First-principles data

Formula & Space group & System & Method & Result & observed \\
\hline
ScO(HCO2) & Pmm2 & - & HSE06 & theoretical energy gap 3.12 eV & - \\
Th2Pd & I4/mcm & - & rev-vdW-DF2 & E_f -0.52 eV per atom & - \\
Sr2MgH6 & P-3m1 & - & r²SCAN & atomic volume 12.1 Å³ per atom & - \\
Th3IrZn3Ga2 & P-62m & - & r²SCAN & atomic volume 21.4 Å³ per atom & - \\
AlGe2Se & P-3m1 & - & r²SCAN & electron density-of-states effective mass 1.01 m₀; effective electron mass mn* in the direction of lowest mass 0.30 m₀; heaviest principal electron mass 0.44 m₀; CB to CB+1 separation ΔE at the CBM k-point 0.72 eV; DOS effective mass md* for holes 1.46 m₀; minimum eigenvalue of the hole effective-mass tensor 0.30 m₀ & - \\
NaCdAs & Pnma & - & r2SCAN+rVV10 & electron density-of-states effective mass 0.02 m₀; effective electron mass mn* in the direction of lowest mass 0.02 m₀; heaviest principal electron mass 0.03 m₀; CB to CB+1 separation ΔE at the CBM k-point 0.62 eV; DOS effective mass md* for holes 1.29 m₀; minimum eigenvalue of the hole effective-mass tensor 0.55 m₀ & - \\
Rb4UO5 & I4 & temperature: 300 & Boltzmann equation in PET-OMat, on a structure that the potential relaxed and DFT didn't & isotropic average of the lattice thermal conductivity κl at 300 K from MLP-based BTE calculations 1.65 W/(m·K); MLIP-BTE lattice thermal conductivity κL in the best-conducting direction at 300 K 1.77 W/(m·K); min. principal κL (300 K, BTE, MLIP) 1.41 W/(m·K); anisotropy factor κ_lat(max)/κ_lat(min) at T = 300 K from the BTE with MLIP force constants 1.25; κL,avg (300 K, isotopically pure, BTE, MLIP) 1.65 W/(m·K); MLIP-BTE average phonon linewidth normalized by frequency at 300 K 5.4 % & - \\
Sr3PbS4 & P4/mmm & - & r²SCAN & atomic volume 27.4 Å³ per atom & - \\
PI3 & P31m & - & rev-vdW-DF2 & E_f 0.01 eV per atom & PI3 (P63): formation enthalpy -10.9 kcal/mol (298 K, relative to white phosphorus) \\
Li3In2 & R-3m & - & GGA-PBEsol & λep⟨(ħω)²⟩ 153 meV²; ωln 13.9 meV & - \\
CaAl4 & I4/mmm & wavelength: 260, thickness: 10 & r²SCAN & minimum plasma energy over polarizations 2.94 eV; intermediate principal plasma energy normalized to the largest 1; optical reflectance for 260 nm light 72 %; plasmonic quality factor −ε1/ε2 at 260 nm 1.66; CIE L* 82; redness (a*) 2 & - \\
LiMgZn3P3 & Cm & - & DD-r2SCANH with spin-orbit coupling & smallest vertical gap relative to the band gap Eg, both from DD-r2SCANH 0.25 eV & - \\